| Compound | Case | Theory | Remark | Result |
|---|---|---|---|---|
| bare noncrystalline HfO₂ | tetrakis(tert-butoxo)hafnium adsorbed, simulation cell cross-section 1.19 nm² | transition-state theory on r2SCAN+rVV10 | crowded by its periodic images; one patch of a glass that a learned potential made | Arrhenius desorption activation energy of the intact molecule at 250 °C 3.61 eV; log10 of the attempt frequency for molecular desorption in s⁻¹ at 250 °C 23.9; log10 of the rate coefficient for molecular desorption in s⁻¹ at 150 °C -19.1; log10 of the rate coefficient for molecular desorption in s⁻¹ at 250 °C -10.9; log10 of the rate coefficient for molecular desorption in s⁻¹ at 350 °C -5.3; log10 of the rate coefficient for molecular desorption in s⁻¹ at 450 °C -1.3 |
| amorphous SiO₂ with 4.1×10¹⁴ OH/cm² | reaction [C2H3O2]* + CoCp(CO)2 → [C2H3O2]Co(C5H5)(CO)* + CO (CoCp(CO)2 = dicarbonyl(cyclopentadienyl)cobalt) at a full inhibitor layer of acetic acid (bound by AcOH + OH* → C2H3O2* + H2O; 3.4 per nm²), simulation cell cross-section 1.45 nm² | r2SCAN+rVV10 | an unconfirmed saddle; one patch of a glass that a learned potential made; the slab has a lower form | TS bond length of the reacting Co–O pair 1.98 Å; TS bond length of the reacting Co–C pair 2.41 Å |